Computed values

Crystal, Symmetry, Method, Remark, Highest-frequency Γ mode without LO–TO splitting [1/cm]
Li2Ga2GeS6, Fdd2, DFT-r2SCAN, without LO-TO splitting, 417
rubidium thallium chloride (Rb₅TlCl₆), "C2/m, no. 12", r2SCAN+rVV10, without LO-TO splitting, 149
Ba3MoO6, C2/m, DFT-r2SCAN, without LO-TO splitting, 759
BiAl₂SbO₈, "Cmmm, no. 65", DFT-r2SCAN, without LO-TO splitting, 778
V4O7, P-1, PBEsol+U, without LO-TO splitting, 724
scandium zinc phosphide (ScZn₃P₃), "P6₃/mmc, no. 194", DFT-r2SCAN, has imaginary modes; without LO-TO splitting, 389
lithium formate monohydrate (CH₃LiO₃), -, r2SCAN+rVV10, without LO-TO splitting, 3484
barium mercury tin sulfide (BaHgSnS₄), "Ama2, no. 40", r2SCAN+rVV10, without LO-TO splitting, 383